r2SCAN+rVV10 run on KSrCaYTe4 (space group P2/m), V_Te^{0} finished: vacancy-induced Δμ_tot = 0.00 μ_B
r2SCAN+rVV10 run on Ca4AgAsSe2 (space group I4/mmm), neutral Ag vacancy finished: vacancy-induced Δμ_tot = 1 μ_B
DFT (r2SCAN) run on Sc2CuAu (space group Fm-3m), V_Cu^{0} finished: vacancy-induced Δμ_tot = 0.00 μ_B
DFT (r2SCAN) run on Ba4B11O20F (space group Cmc2_1), V_O^{0} finished: vacancy-induced Δμ_tot = 0.00 μ_B
DFT (r2SCAN) run on Li2MgZrO4 (space group Imm2), V_O^{0} finished: vacancy-induced Δμ_tot = 0.00 μ_B
DFT (r2SCAN) run on Bi2S3 (space group R-3m), neutral Bi vacancy finished: vacancy-induced Δμ_tot = 1 μ_B
DFT (r2SCAN) run on CuAl3O6 (space group R-3), V_O^{0} finished: vacancy-induced Δμ_tot = -2 μ_B
r2SCAN+rVV10 run on LiAl5Te4 (space group I-4), neutral Al vacancy finished: vacancy-induced Δμ_tot = 0.00 μ_B
r2SCAN+rVV10 run on Sr5Ge2Te2 (space group Cmce), V_Te^{0} finished: vacancy-induced Δμ_tot = 0.00 μ_B
DFT (r2SCAN) run on HfPd2Zn (space group Fm-3m), V_Zn^{0} finished: vacancy-induced Δμ_tot = 0.00 μ_B
DFT (r2SCAN) run on Ti4Co2Ge3 (space group Amm2), neutral Ti vacancy finished: vacancy-induced Δμ_tot = 3.1 μ_B
DFT (r2SCAN) run on NiTh2S4 (space group P2_1), V_S^{0} finished: vacancy-induced Δμ_tot = 0.00 μ_B
DFT (r2SCAN) run on YIrO4 (space group P21/c), neutral O vacancy finished: vacancy-induced Δμ_tot = 1.86 μ_B
r2SCAN+rVV10 run on Sc2GeSe4 (space group R-3m), neutral Se vacancy finished: vacancy-induced Δμ_tot = 0.00 μ_B
r2SCAN+rVV10 run on AgCuWTe4 (space group I222), V_Cu^{0} finished: vacancy-induced Δμ_tot = 0.00 μ_B
r2SCAN+D4 run on CuPt2Se6 (space group P-31m), V_Se^{0} finished: vacancy-induced Δμ_tot = 0.00 μ_B
r2SCAN+rVV10 run on Mg3VS4 (space group R-3m), v_V^{0} finished: vacancy-induced Δμ_tot = 1.9 μ_B
DFT (r2SCAN) run on Na2Mo2S3 (space group P-1), V_S^{0} finished: vacancy-induced Δμ_tot = 0.00 μ_B
r2SCAN+U run on Mg3MnO4 (space group Cmmm), neutral O vacancy finished: vacancy-induced Δμ_tot = 0.00 μ_B
DFT (r2SCAN) run on Li13CuZr7N14 (space group P3), V_N^{0} finished: vacancy-induced Δμ_tot = 0.00 μ_B
DFT (r2SCAN) run on Ni17Al12Si20 (space group I-43m), neutral Ni vacancy finished: vacancy-induced Δμ_tot = 0.00 μ_B
DFT (r2SCAN) run on Ni2Th7O12 (space group P-3m1), neutral O vacancy finished: vacancy-induced Δμ_tot = 0.00 μ_B
DFT (r2SCAN) run on majindeite (Mg2Mo3O8), V_O^{0} finished: vacancy-induced Δμ_tot = 0.00 μ_B
DFT (r2SCAN) run on Zr6PtCd (space group F4132), neutral Cd vacancy finished: vacancy-induced Δμ_tot = 0.00 μ_B
r2SCAN+rVV10 run on MoSeS (space group P-3m1), neutral Se vacancy finished: vacancy-induced Δμ_tot = 0.00 μ_B
DFT (PBEsol) run on Zr15WO9N16 (space group R3), V_N^{0} finished: vacancy-induced Δμ_tot = 0.00 μ_B
r2SCAN+rVV10 run on Sr2N (space group R-3m), neutral N vacancy finished: vacancy-induced Δμ_tot = 0.00 μ_B
DFT (r2SCAN) run on Sc4Pt12Be (space group Im-3m), V_Sc^{0} finished: vacancy-induced Δμ_tot = 0.00 μ_B
DFT (r2SCAN) run on β-AgGaO2, V_O^{0} finished: vacancy-induced Δμ_tot = 0.00 μ_B
DFT (r2SCAN) run on TlAgMgCdSe4 (space group P-42c), V_Ag^{0} finished: vacancy-induced Δμ_tot = 0.00 μ_B
DFT (LDA) run on Zn23BeS23 (space group P1), V_Zn^{0} finished: vacancy-induced Δμ_tot = 0.00 μ_B
DFT (r2SCAN) run on LaY2AuO6 (space group P-1), V_O^{0} finished: vacancy-induced Δμ_tot = 0.00 μ_B